Simulation summary

At the rVV10 level, cubic PbTiO3 (Pm-3m, #221) (optimized from Pm-3m input geometry) shows a theoretical band-gap energy of 1.60 eV.
At the DFT (LDA) level, CaCrO4 (I4_1/amd, #141) ((001) plane strained biaxially by +0.75%) shows a theoretical band-gap energy of 2.20 eV.
At the WC level, FeCl2 (C2/m, #12) (remark: not the ground state) shows a theoretical band-gap energy of 0.00 eV.
At the GW (G0W0@PBEsol) level, B1 NaCl (-1% uniaxial strain parallel to [001]) shows a theoretical band-gap energy of 8.02 eV. Measurements on unstrained NaCl (NaCl structure, Fm-3m) find a band gap of 8.6 eV.
According to HSE06@PBE, ZnAl2S4 (I-4, #82) has a theoretical band-gap energy of 4.29 eV. In the lab, ZnAl2S4 (spinel, Fd-3m) shows a band gap of 3.42 eV.
At the PBE0 level, Al6P3As2Sb (P3m1, #156) (keeping the Ga6P3As2Sb lattice) shows a theoretical band-gap energy of 1.77 eV.
At the SCAN level, SnSi3CGe3 (Amm2, #38) (+2% strain along [010], no Poisson relaxation) shows a theoretical band-gap energy of 0.00 eV.
According to PBE0@PBE, a sheet of BiOI (+3% uniaxial strain along a shortest lattice vector) has a theoretical band-gap energy of 2.97 eV.